We ran PBE on ordered In0.5Ga0.5N (Cm, #8) and found that its hole effective mass (harmonic mean over directions) is 0.140 m₀.